Calculated properties

DFT-PBEsol gives Ta(Nb) (site 4 of 4) in cubic Nb15Rh (Pm-3m) (1 in 30) a ΔE_sub of -0.02 eV.